Computed values

r2SCAN+U gives Ni2MnIrO8 [Cmmm] a theoretical density of 6.84 g/cm3.

DFT (r2SCAN) gives BiZnF5 [C2/c] a theoretical density of 5.67 g/cm3.